DFT results

PBE+U predicts that Cs2Ag3CrO4 (Ibam) has a total magnetic moment per atom of 0.20 Bohr magnetons per atom.
GGA-PBEsol predicts that ferberite (FeWO4) (+1.5% shear, axes [100] and [010]) has a total magnetic moment per atom of 0.67 Bohr magnetons per atom.
r2SCAN meta-GGA gives trigonal Cr1 N3 Ti1 Zr1 (#156) a total magnetic moment per atom of 0.38 Bohr magnetons per atom.
GGA-PBE predicts that MnPtNi2 (Pmm2) (-2.4% biaxial strain in the (010) plane) has a total magnetic moment per atom of 1.20 Bohr magnetons per atom.
GGA-PBE gives TiMn5Sn2 (Amm2) (+1.5% biaxial strain in the (100) plane) (remark: doubtful) a total magnetic moment per atom of 1.18 Bohr magnetons per atom.
GGA-PBE predicts that tetragonal Co2 Ni3 Ru3 (#115) has a total magnetic moment per atom of 0.45 Bohr magnetons per atom.
r2SCAN meta-GGA predicts that NaAgFeO2 (Cmc21) has a total magnetic moment per atom of 0.80 Bohr magnetons per atom.
GGA-PBE gives tetragonal Ge1 Nb9 Ni4 (#140) a total magnetic moment per atom of 0.00 Bohr magnetons per atom.
r2SCAN meta-GGA predicts that hexagonal Ag1 Fe1 Ge1 O4 (#180) has a total magnetic moment per atom of 0.24 Bohr magnetons per atom.
PBE+U predicts that rhombohedral Co6 Mn1 O8 (#166) has a total magnetic moment per atom of 0.20 Bohr magnetons per atom.
HSE06 hybrid DFT predicts that tetragonal Er1 O8 V2 Y1 (#82) (ε_biax = +3% in the (001) plane) has a total magnetic moment per atom of 0.25 Bohr magnetons per atom.
GGA-PBEsol gives orthorhombic Cu2 Fe1 Se4 Sn1 (#42) a total magnetic moment per atom of 0.00 Bohr magnetons per atom.